Computed values

compound  symmetry  system  method  remark  result
trigonal IrSc3Te2Y3  P31m, trigonal  neutral scandium vacancy, 27-atom supercell, referenced to the pure elements  r2SCAN  -  defect formation enthalpy ΔH_f 1.43 eV
(0 0 1) tetragonal Ru4ScSn6 surface  I-42m, tetragonal  14.6 Å thick film  PBEsol  -  specific surface energy 1.62 J m-2
Cd2STe  Pmn21  (100) surface, 10.9 Å film  BLYP+D3  -  ionization energy 5.23 eV
AlAuBr3Cl  -  sulfur on the bromine site (site 2 of 3) in a sheet, substituted fraction x = 1/18  PBEsol  -  total spin magnetic moment of the cell 1 μ_B; largest single-site spin moment (m_max) 0.353 μ_B
(11-20) CCuNb2 MAX phase surface  -  7.8 Å thick film  PET-OMat-S (machine-learned potential)  -  specific surface energy 2.12 J m-2
monoclinic AsIn4Sb3  Pm, monoclinic  neutral antimony vacancy (site 3 of 3), 32-atom supercell, referenced to the pure elements  vdW-DF-cx  doubtful: it includes the strain energy of another functional's geometry  defect formation enthalpy ΔH_f 1.67 eV
(11-20) trigonal GaIO6Pb surface  P312, trigonal  5.2 Å thick film  HSE06  -  electron affinity (EA) 3.56 eV
(11-20) rhombohedral CdMgTe4Zn2 surface  R3m, rhombohedral  11.0 Å thick film  r2SCAN  -  ionization energy 5.58 eV